Formula  Symmetry  System  Theory  Calculated E_g (direct) [eV]
InGaSSe  P3m1  under biaxial strain of +1.5% in the (0001) plane  DFT (LDA)  0.374